Simulation summary

| Formula | Symmetry | Theory | Result |
|---|---|---|---|
| Rh4 Sn1 Y1 | F4̄3m, no. 216 | r²SCAN | Sn 5p electron count per atom (filled states) 2.5; band center ε_5p − EF of occupied Sn states -3.83 eV |
| Ba2 Ga2 O7 Si1 | P2₁, no. 4 | r²SCAN | Si 3p electron count per atom (filled states) 0.9; mean energy of the filled silicon 3p states measured from the valence band edge -3.99 eV; O 2p electron count per atom (filled states) 5.1; mean energy of the filled oxygen 2p states measured from the valence band edge -2.12 eV |
| Mg2CdZn2Te5 | I-4m2 | r²SCAN+rVV10 | Te 5p electron count per atom (filled states) 5.2; mean energy of the filled tellurium 5p states measured from the valence band edge -1.98 eV |
| Cu1 Ga1 Ni1 Pt1 | Pmmm, no. 47 | r²SCAN | Ni 3d electron count per atom (filled states) 8.9; band center ε_3d − EF of occupied Ni states -1.48 eV; Pt 5d electron count per atom (filled states) 9.0; band center ε_5d − EF of occupied Pt states -3.81 eV; Cu 3d electron count per atom (filled states) 9.7; band center ε_3d − EF of occupied Cu states -2.98 eV |
| Zn2Ga | I4/mmm | r²SCAN | Zn 3d electron count per atom (filled states) 10; band center ε_3d − EF of occupied Zn states -7.93 eV; Ga 4s electron count per atom (filled states) 1.6; band center ε_4s − EF of occupied Ga states -6.63 eV; Ga 4p electron count per atom (filled states) 3.2; band center ε_4p − EF of occupied Ga states -3.68 eV |
| C15H13NO3 | P-1 | r²SCAN+rVV10 | C 2p electron count per atom (filled states) 2.8; mean energy of the filled carbon 2p states measured from the valence band edge -4.69 eV; H 1s electron count per atom (filled states) 0.7; mean energy of the filled hydrogen 1s states measured from the valence band edge -5.52 eV; O 2p electron count per atom (filled states) 4.3; mean energy of the filled oxygen 2p states measured from the valence band edge -4.30 eV |
| Ca5 Zn1 | P4/mmm, no. 123 | r²SCAN | Zn 3d electron count per atom (filled states) 10; band center ε_3d − EF of occupied Zn states -7.12 eV |
| As1 O3 Y1 | R3m, no. 160 | r²SCAN | O 2p electron count per atom (filled states) 4.9; mean energy of the filled oxygen 2p states measured from the valence band edge -2.17 eV |